| formula | space group | case | theory | result |
|---|---|---|---|---|
| CaPdSeO6 | P312 | neutral O vacancy, 27-atom cell | HSE | average displacement of first-nearest-neighbor atoms away from the defect site 0.042 Å; displacement d_max of the most displaced host atom 0.328 Å |
| SrCo2Ga2(100) slab | I4/mmm | 6.2 Å film | r²SCAN | average nearest-neighbor distance ⟨dNN⟩ 2.502 Å; film thickness t from the outermost nuclear positions 4.531 Å; minimum distance between any two atoms 2.268 Å |
| In3AlN3As | P3m1 | neutral arsenic on the indium site (AsIn) (site 2 of 3), 32-atom cell, from the pure elements | r²SCAN+SOC | defect formation energy 2.80 eV |
| Ti2MoNi | P4/mmm | (110) surface, 6.6 Å film | optB88-vdW | workfunction 4.01 eV |